Simulation summary

ordered Sn0.5Ge2.5C in #160 / PET-MAD-S 1.6 (machine-learned potential) / VRH shear modulus G 44.02 GPa / VRH-averaged elastic modulus E 111.5 GPa / single-crystal elastic constant C11 144.4 GPa / single-crystal elastic constant C12 41.45 GPa / single-crystal elastic constant C13 40.56 GPa / single-crystal elastic constant C33 188.8 GPa
InLaPt4 in F-43m / PBEsol / formation energy from the elements -0.82 eV/atom
Zr2V2CN3 in #65 / PBEsol / computed bandgap energy 0.00 eV
francium rubidium hydride (Fr2RbH3) in #139 / SG4 / volume per atom 30.6 Å³ per atom
ordered Sr0.5Ca0.5Cl in #166 / HSE06 / volume per atom 37.3 Å³ per atom
GeSb3 in #166 / MS0 (remark: doubtful: it relaxed to a cell whose proportions differ from the given one's by over 8%) / computed bandgap energy 0.00 eV
ordered LuTa0.5Nb0.5O4 in #82 / HSE06 (remark: doubtful: it includes the strain energy of another functional's geometry) / energy relative to the composition-weighted average of LuNbO4 and LuTaO4 in their I41/a forms 0.169 meV atom⁻¹
W-Ru compound WRu5 in #189 / r2SCAN / lattice constant a 4.730 Å / c-axis lattice parameter 4.296 Å / ρ_calc 13.75 g/cm^3 / mean nearest-neighbour distance 2.661 Å